With DFT (r2SCAN), we obtain for a (110) slab of Cs2LiCo(CN)6 [Fm-3m] (outermost layer 2 N, subsurface 2 C) an outward displacement of the outermost N atoms relative to the slab centre of -0.07 angstrom.
Calculations on a silicon dopant on a gallium site in SrGaTaO5 [C2/c] with DD-RSH-CAM (remark: further charges may be stable) yield a donor level (+1/0) above E_v of 6.12 eV and a donor level (+1/0) below E_c of 0.69 eV.